lanthanum triiodide, two-dimensional (2D) nanosheet | EV93 | ionization potential (IP) 5.6 eV
HfZrTi2Se8, sheet | TASK | ionization potential (IP) 5.7 eV